Calculated properties

formula	symmetry	case	theory	r2SCAN E_ads(CH₄, molecular) [eV]
neodymium nickel germanide (NdNiGe)	I4₁md	(112) slab	r2SCAN meta-GGA	-0.19
(110)-oriented trirutile-type nickel tantalate surface	-	-	r2SCAN meta-GGA	-0.33
aluminum titanium oxide (Al₅Ti₃O₁₃)	P1̄	(001) slab	r2SCAN meta-GGA	-0.11